Within DFT (LDA), Te replacing Br (TeBr) (next to 3 Pb) in a sheet of CaPb2Br6 (1 in 18) is found to have a net spin moment of the cell of 1 μB and a largest spin moment on one atom of 0.613 μB.

Within BLYP, a neutral K vacancy defect (VK) in monoclinic Rb3KAg2P2 (space group Pm) (32-atom cell) is found to have a net spin moment of the cell of 0.981 μB and a largest spin moment on one atom of 0.068 μB.